Computed values

With PBE, we obtain for Ti3Ta2VN6 (Amm2) a density of states within about 0.4 eV of the Fermi level of 0.461 states/eV per atom. Calculations on Ir3Ni5Ge2Si6 (Pm) with PET-OMat-S (machine-learned potential) yield a shear modulus (Hill average) of 68.48 GPa and a Young's modulus (Hill average) of 180.8 GPa.